Calculated properties

a free-standing (101) film of 6 cation layers cut from tetragonal (P42/nmc) ZrO2, indexed on a 3.6 × 3.6 × 5.2 Å cell, bare, doped with 2 Ga for Zr and 1 O vacancy per 45 Å² cell, dopants in the outermost cation layer
functional: LDA on r²SCAN+rVV10 geometries
remark: the same calculation in r2SCAN+rVV10 missed its lab check; the doped film is only metastable with the dopants in the middle
segregation energy per Ga atom from the film center, negative if favored: -0.466 eV per Ga